Calculated properties

| crystal | symmetry | system | functional | remark | A$_{iso}$(²⁹Si) [MHz] | anisotropic ²⁹Si hyperfine constant b (A∥ = a + 2b) [MHz] |
|---|---|---|---|---|---|---|
| 4H-SiC | P63mc | P on Si's site next to interstitial F, 4H polytype, charge +1, spin 1/2, on the quasi-cubic site of Si, about C1 symmetry, nucleus: Si with 4 C at 1.87 to 1.89 Å, 4.39 Å from the atom with the most spin | r2SCAN on HSE06 geometries | this charge is never the stable one; the isotropic part lacks core polarization | -18.0 | -2.91 |
| Si | - | (Bi$_{Si}$ + Zn$_{Si}$) complex, charge 0, spin 1/2, about Cs symmetry, nucleus: Si with 4 Si at 2.35 to 2.36 Å, 3.76 Å from the atom with the most spin | r2SCAN on HSE06 geometries | probably depends on the cell's size; the isotropic part lacks core polarization | -13.0 | -4.30 |